Calculated properties

rev-vdW-DF2//r2SCAN+rVV10 run on amorphous WO3 with 4.1 OH/nm² (model of the native oxide on W), reaction O-H* + HfCl4 → O-HfCl3* + HCl at a full inhibitor layer of (dimethylamino)trimethylsilane (bound by SiMe3(NMe2) + H* → SiC3H9* + C2H7N; 2.7 per nm²), less one molecule per cell,, 1.46 nm² of surface per supercell (remark: not checked against measurements; one patch of a glass that a learned potential made) finished: reaction energy (from the separated reactants to the separated products) = 0.34 eV
r2SCAN + Boltzmann transport run on (100)-oriented CsCl-type NiAl surface ending in a layer of Al and carrying one Ru adatom per simulation cell, slab supercell with a 131 Å² surface area per side (remark: this method missed its lab check on pure metals) finished: diffuseness 1 - p of electron scattering (share of drift momentum lost, 0 if specular) = 0.282, added resistivity times thickness per surface of a thick film = 3.20 μΩ cm nm, diffuse-scattering cross-section per defect = 34.0 Å², rise in resistivity times thickness over the clean surface's, scaled to one defect per nm² = 3.87 μΩ cm nm
HSE06 ΔSCF on r2SCAN geometries run on amorphous In-Ga-Zn-O (In:Ga:Zn = 10:1:1), without defects (remark: such values missed their lab check; a learned potential made the glass) finished: change in the mean binding-energy difference O 1s less In 3d (relative to crystalline In2O3, highest of 4 quenched samples) = -0.06 eV, scatter (1σ) of the change in the mean binding-energy difference O 1s less In 3d (over 4 quenched samples) = 0.06 eV, change in the mean binding-energy difference O 1s less Zn 2p (relative to crystalline ZnO, mean over 4 quenched samples) = -0.48 eV, change in the mean binding-energy difference O 1s less Zn 2p (relative to crystalline ZnO, lowest of 4 quenched samples) = -0.58 eV, change in the mean binding-energy difference O 1s less Zn 2p (relative to crystalline ZnO, highest of 4 quenched samples) = -0.29 eV, scatter (1σ) of the change in the mean binding-energy difference O 1s less Zn 2p (over 4 quenched samples) = 0.13 eV
HSE06 ΔSCF on r2SCAN+rVV10 geometries run on OH-terminated amorphous SiO2 (4.1 OH nm⁻²), C atom (in a molecule with no bond to the surface; bonded to 3 H and C) of intact adsorbed EtI, 0.69 nm⁻² coverage (remark: its lab check passed, but had no case like this; one small patch, and a learned potential made the glass; the surface is metastable, as it has a lower form) finished: core-level C 1s binding energy (from the vacuum level of the adsorbate-free surface, calibrated to one measured line) = 290.23 eV
BEEF-vdW on rev-vdW-DF2 geometries run on clean Cu(111) single-crystal surface, ordered monolayer of the phosphonic acid C10H6F17O3P (R-PO(OH)2 → RPO3* + H2, R = 1H,1H,2H,2H-perfluorodecyl), areal density 3.04 nm⁻², 1-molecule supercell (remark: not checked against measurements) finished: reaction energy per molecule (from the uncoated surface and the gas, negative if favourable) = -1.07 eV, work function of the uncoated surface = 4.98 eV
r2SCAN+rVV10 run on F/RuAl(110) with 8.0 F atoms nm⁻² adsorbed on the originally clean surface, reaction HF(g) → F(surface) + 1/2 H2(g), periodic surface cell, 1.00 nm² in area (remark: this method missed its lab check; a rebuilt layer, which a real surface needn't reach; r2SCAN+rVV10's magnetism here may be an artefact) finished: mean reaction energy (from zero up to this coverage) = -1.44 eV
HSE06 ΔSCF on r2SCAN+rVV10 geometries run on adsorbate-free Si(100) with buckled Si-Si dimers in a p(2×2) arrangement, C atom (bonded to 2 H and 2 C) of intact adsorbed EtCOOH, 0.85 nm⁻² coverage finished: core-level C 1s binding energy (from the vacuum level of the adsorbate-free surface, calibrated to one measured line) = 289.47 eV
PBE0-D3(BJ)/SMD//B3LYP-D4 run on aqueous oxidation of the Si-Si bond of Si(OH)-Si under the dimer of a nine-atom cage cut from Si(100) and capped with H (a cluster model of silicon) by H2O2, stepwise oxidation mechanism, 3 additional explicit waters, etchant concentration 1 mol/L (remark: this method missed its lab check) finished: Gibbs energy of the reactant complex relative to the separated reactants (25 °C) = 17.6 kJ/mol, Gibbs energy of the first transition state relative to the separated reactants (Si-O forms and H transfer, 25 °C) = 73.1 kJ/mol, Gibbs energy of the intermediate relative to the separated reactants (adduct, 25 °C) = 69.2 kJ/mol, Gibbs energy of the second transition state relative to the separated reactants (Si-O forms, Si-Si breaks, O-O breaks and 3 H transfers, 25 °C) = 77.6 kJ/mol, Gibbs energy of the product complex relative to the separated reactants (25 °C) = -468.4 kJ/mol